crystal & space group & theory & theoretical bandgap energy [eV] \\
\hline
CdLaRbO$_{3}$ & P2$_{1}$/m, monoclinic & HSE06 & 3.61 \\
PaCu$_{2}$Cs$_{2}$Se$_{4}$ & C2/m, monoclinic & HSE06 & 1.69 \\
Li$_{3}$FrCl$_{4}$ & Cmcm, orthorhombic & HSE06 & 6.54 \\
TlBa2LaCu2O7 & Pmm2 & HSE06 & 2.55 \\
GdTl$_{9}$Te$_{6}$ & I4/m, tetragonal & HSE06 & 0.72 \\
Mn$_{12}$SiP$_{3}$ & P1, triclinic & r²SCAN & 0.00 \\
Np$_{3}$NiRb$_{2}$O$_{12}$ & R$\bar{3}$m, rhombohedral & HSE06 & 2.75 \\
AgCeSrSe$_{2}$S & Cmcm, orthorhombic & r2SCAN+rVV10 & 0.83 \\